Calculations on an O atom (bonded to 2 In, 1 Ga and 1 Zn; to 1 In, 1 Ga and 1 Zn without the defect; 3.83 Å from the defect) at interstitial H (charge +1; as a hydroxyl; nearest metals Ga at 2.5 Å, Ga at 2.7 Å, In at 2.8 Å, Ga at 3.3 Å and Ga at 3.9 Å) in InGaZnO4 (amorphous, low density, 4.75 g/cm³) with HSE06 on r2SCAN geometries (remark: such values missed their lab check; a learned potential made the glass; includes a lasting rearrangement of the glass) yield a C_Q(¹⁷O) of -3.10 MHz.